First-principles data

Calculations on Pb3SnSe2Te2 (P4/mmm) with mBEEF (remark: doubtful: it includes the strain energy of another functional's geometry) yield a formation energy per atom of -0.4 eV atom⁻¹. Calculations on Ni2NbMg (Fm-3m, no. 225) with PET-OMat-S (machine-learned potential) yield a formation energy per atom of -0.1 eV atom⁻¹. With r2SCAN, we obtain for AgCu2AsSO3 (Cm) a formation energy per atom of -0.7 eV atom⁻¹. With PBEsol, we obtain for La6P3As2Bi (C2/m, no. 12) a formation energy per atom of -1.4 eV atom⁻¹.